First-principles data

According to hybrid DFT (HSE06), the C_S defect in 1T-HfS₂ has a d_NN(C–S) at q = +2 of 1.85 angstrom, an off-center displacement of C (charge state +2) of 2.14 angstrom, a d_NN(C–S) at q = +1 of 1.81 angstrom, an off-center displacement of C (charge state +1) of 1.49 angstrom, a d_NN(C–S) at q = 0 of 1.89 angstrom and an off-center displacement of C (charge state 0) of 1.37 angstrom.
According to DFT (LDA), antipolar orthorhombic (Pbca) Hf0.5Zr0.5O2 with Ce on 6.25% of the cation sites (clamped to the polar phase's (111) plane at -2% biaxial strain, in its own lowest orientation, one quasi-random Hf15Zr15Ce2O64 cell) (remark: not checked against measurements) has a shortest lattice parameter of the pseudocubic cell of 4.972 angstrom, an intermediate edge length of the pseudocubic cell of 5.005 angstrom and a max(a_pc, b_pc, c_pc) of 5.168 angstrom.
At the RPBE//r2SCAN+rVV10 level, the etch step *Ru + *OH + HF(g) → *Ru-F + H2O(g) (HF turning OH into H2O; once the site has reacted with 1 HF) on Ru(0001), with a quarter layer of O in hcp hollows (2×2) (1.01 nm² supercell) (remark: not checked against measurements) shows a pre-reaction adsorption energy, negative for a bound state of 0.31 eV, a reaction energy at infinite separation of both reactants and products of 0.09 eV, an energy of reaction at the most favorable site found, from isolated reactants to desorbed products of 0.09 eV and a ΔE_rxn (separated reactants → adsorbed products, before desorption) of -0.66 eV.
At the B2GP-PLYP-D3(BJ)//ωB97X-D3(BJ) level, the gas-phase DEA reaction IrOI + e⁻ → IrI + O⁻ (remark: not checked against measurements; a ground state's spin is unsure) shows a thermochemical threshold at 0 K of 3.70 eV.
According to DD-PBE0 on r2SCAN geometries, an extra Mg atom in amorphous MgAl2O4 (charge +2, Fermi level at mid-gap, mean over cells' lowest sites) (remark: not checked against measurements; a learned potential made the glass) has a solution energy relative to an isolated Mg atom of -4.15 eV.
According to ωB97M-V/C-PCM//B3LYP-D4, HF₂⁻ attack on cluster-modeled low-k organosilicate (Si(CH₃)₃-OSiH₃) in water with Si-O bond rupture (3 extra explicit H2O, [etchant] = 1 M, associative pathway) (remark: this method missed its lab check; the change with temperature is unreliable) has a decadic logarithm of the Eyring–Polanyi rate per bond in s⁻¹ at 80 °C with etchant at 1 mol dm⁻³ of -2.2.
According to LDA on r2SCAN+rVV10 geometries, the (112̄0) 180° domain wall in wurtzite BeO (inversion domain boundary running along the armchair direction) (remark: not checked against measurements) has an areal energy density of the domain wall of 285.9 mJ/m² and an activation energy per unit area for moving the entire domain wall one step of 307.2 mJ/m².
According to LAK with a full core hole on r2SCAN geometries, an O atom (neighbours Ga at 1.84 Å (which has 4 O), Ga at 1.85 Å (4 O), In at 2.16 Å (5 O); 2.94 Å from the defect) at an O vacancy (charge 0; the missing O was bonded to 2 Ga and 1 Zn; nearest metals Zn at 1.4 Å, Ga at 1.7 Å, Ga at 2.8 Å, Ga at 3.6 Å and In at 3.7 Å) in reduced-density amorphous InGaZnO₄ (ρ = 5.24 g cm⁻³) (broadening width 1 eV, energies corrected to reproduce the experimental peak in ZnO) (remark: such values missed their lab check; a learned potential made the glass) has a photon energy at which the O K-edge absorption cross section first reaches 0.25 Mb of 532.21 eV, an O K-edge XAS centroid (528–548 eV) of 538.57 eV, an O K-edge XAS peak position (1st of 2 peaks) of 533.7 eV and an O K-edge XAS peak position (peak 2 of 2) of 535.4 eV.